Formula; Symmetry; Case; Functional; Remark; Result
Cr3Cs2Te4; #15; -; DFT-r2SCAN; -; "density 4.69 g cm⁻³; ΔE vs. competing phases 12 meV atom⁻¹; cohesive energy Ec 3.03 eV atom⁻¹"
CoBO3; Pbca; -; DFT-r2SCAN; -; "density 5.10 g cm⁻³; ΔE vs. competing phases 62 meV atom⁻¹; cohesive energy Ec 5.76 eV atom⁻¹"
SnCuPd2; #123; spin-orbit: if heavy; the Boltzmann equation for a metal (r2SCAN, scaled by Ziman's formula, with PBEsol's spin-orbit correction); -; electrical resistivity due to phonon scattering at 77 K in the Ziman approximation, using r2SCAN with any correction for spin-orbit interaction 2.30 uOhm cm
Ga6LiSi; #36; (001) slab; r2SCAN+rVV10; may be polar; specific surface energy 1.14 J m-2
CdPt3O6; Cmmm; temperature: 300; Boltzmann equation in PET-MAD, on a structure that the potential relaxed and DFT didn't; -; "directionally averaged lattice contribution to the thermal conductivity at 300 K (MLFF + BTE) 43.90 W/mK; highest principal lattice thermal conductivity at 300 K from the Peierls–Boltzmann equation with a machine-learned force field 57.76 W/mK; Boltzmann-transport lattice thermal conductivity κl along the poorest-conducting direction at 300 K from a machine-learned force field 33.82 W/mK; ratio of κL along the most conductive direction to that along the least conductive at 300 K (Boltzmann transport, ML interatomic potential) 1.71; average lattice thermal conductivity without isotope scattering at 300 K from the Boltzmann transport equation with a machine-learned interatomic potential 44.96 W/mK; mean ratio of phonon linewidth to phonon frequency at 300 K from the Boltzmann equation with MLIP force constants 0.49 %"
Co11Ca2O22; #1; -; r2SCAN+U; -; E_f -1.27 eV atom⁻¹
GeSbTe3; #7; -; AMSET without the carriers' screening of phonons (r2SCAN's bands fitted to HSE06's, with spin-orbit coupling); -; "polar optical phonon (POP) fraction of intrinsic hole scattering at 600 K 85 %; ratio of the maximum p-type power factor along the best axis to the worst-axis power factor at the same carrier concentration (AMSET, 600 K) 2.8; maximum p-type power factor along the best axis at 600 K from AMSET 2.3 μW/(cm K²); p-type conductivity at p = 10¹⁹ cm⁻³ and 600 K (AMSET) 2 S/cm; hole mobility at p = 10¹⁹ cm⁻³ and 600 K (AMSET) 1 cm²/Vs"
Ga2MgAs2; #166; -; DFT-HSE06; -; theoretical bandgap 0.00 eV
InSi2P; #58; -; r2SCAN+rVV10; -; "density 3.72 g cm⁻³; cohesive energy Ec 4.08 eV atom⁻¹"
Ga8Ge; Fmmm; -; DFT-r2SCAN; -; E_f 0.14 eV atom⁻¹
double perovskite Ba2ScNbO6; Fm-3m; -; DFT-r2SCAN; -; "shear elastic modulus 101 GPa; Young's modulus of elasticity 250 GPa"
LaMgAsO; P4/nmm; -; DFT-HSE06; -; theoretical smallest valence-to-conduction band separation at the same k-point 1.96 eV
Hf2InKN4; #166; temperature: 300; Boltzmann equation in PET-MAD, on a structure that the potential relaxed and DFT didn't; -; "off-diagonal share of the lattice thermal conductivity at 300 K in an MLIP-based BTE calculation 2.25 %; Γ_4ph/Γ_total of heat-carrying modes (300 K, BTE, ML potential) 8.0 %; thermal-conductivity-weighted median phonon mean free path at 300 K from the BTE with a machine-learning interatomic potential 23.3 nm; lattice contribution to the a-axis thermal conductivity at 300 K (MLFF + BTE) 15.36 W/mK; MLIP-based phonon thermal conductivity in the b direction at 300 K from Boltzmann transport theory 15.36 W/mK; κL along c at 300 K (MLIP-BTE) 3.41 W/mK"
Al2Ge2O7; #2; -; Boltzmann equation in the hybrid HSE06; -; "ratio of coherences' conductivity κC to total lattice thermal conductivity at 300 K (Boltzmann equation, HSE06) 4.72 %; anisotropy factor κ_lat(max)/κ_lat(min) at T = 300 K from the BTE with the HSE06 hybrid functional 1.24; lattice thermal conductivity along the least conductive direction at 300 K (BTE, HSE06) 12.29 W/mK; average phonon broadening relative to mode frequency at 300 K from the BTE with the HSE06 hybrid functional 1.09 %; orientation-averaged phonon thermal conductivity at 300 K calculated with the HSE06 hybrid functional 13.5 W/mK"
SiCO4; #82; -; BSE on r2SCAN; -; "C K-edge linear dichroism 3.70 Mb; energy of the first C K-edge peak below the conduction band minimum (BSE) 2.9 eV"
HfSc; #129; -; r2SCAN+D4; -; "current spin polarization (I_maj − I_min)/(I_maj + I_min) 0.00 %; √⟨v_F²⟩ 2.67 10⁵ m/s; plasma frequency for light polarized along a 3.25 eV; plasma frequency along the b axis 3.25 eV; plasma frequency along the c axis 1.84 eV; ωp,min over all directions 1.84 eV"